Simulation summary

Calculations on MgSn7O8 in I4mm with r2SCAN+D3(BJ) yield a unit-cell edge length a of 3.811 Å and a cell length c of 37.82 Å.

Calculations on arsenic substituting for aluminum in 211 MAX phase Ta₂AlC (substituted fraction x = 1/8) with rVV10 yield a DOS near EF (about ±0.4 eV) of 0.379 states/eV per atom.

With MACE-MPA-0 (machine-learned potential), we obtain for hexagonal Hf₃Nb₃CoSb₂ in P-62m an elastic tensor component C44 of 76.14 GPa, a highest Γ-point phonon frequency of the simulation cell of 186.5 1/cm, a Poisson's ratio (Hill) of 0.350, a longitudinal sound velocity vl (polycrystalline) of 4.736 km s⁻¹, a transverse wave speed cT in a polycrystalline solid of 2.272 km s⁻¹ and an elastic Debye temperature θD of 283.5 K.

Calculations on a neutral native fluorine interstitial in monoclinic ScNiF₅ in C2/c (28-atom simulation cell, with respect to the elemental phases) with DFT (r2SCAN) (remark: not the ground state) yield a defect formation energy of -0.68 eV.